Simulation summary

We ran transition-state theory on rev-vdW-DF2//r2SCAN+rVV10 on trimethylindium adsorbed on amorphous SiO2 with 4.1 OH/nm² (1.45 nm² cell) (remark: not checked against measurements; one patch of a glass that a learned potential made; the slab has a lower form) and found that its log10 of the molecular desorption rate constant in s⁻¹ at 150 °C is 11.9.